Calculations on the Ge_{Pb} defect in pyrite-type PbO2 (dopant: Ge, 6.25%) with hybrid DFT (HSE06) (remark: doubtful: the run may have ended in a false, metastable or unconverged electronic or spin state) yield a computed gap between filled and empty levels of 0.000 eV.

With DFT (r2SCAN), we obtain for NbRh (Pmma, no. 51) a lattice constant a of 13.69 Å, a lattice constant b of 2.843 Å, a lattice constant c of 4.823 Å, a density of 10.39 g/cm³, a mean distance to the nearest neighbour of 2.756 Å and a shortest distance between two atoms of 2.752 Å.

With DFT (r2SCAN), we obtain for the O_{N} defect (next to 2 Al, 3 In and 1 Sc) in Sc2In3AlN6 (P2/m, no. 10) (on 1 of 12 sublattice sites) a lattice constant a of 5.568 Å, a lattice constant b of 3.208 Å, a lattice constant c of 7.873 Å, a mean distance from the doped site to its 6 nearest neighbours of 2.318 Å and a change in volume per atom of 1.258 %.

Calculations on the Pb_{Mg} defect in ordered Mg0.25Zn0.75Pd (P4/mmm, no. 123) (dopant: Pb, 25%) with r2SCAN+SOC yield a density of states within about 0.4 eV of the Fermi level of 0.250 states/eV per atom.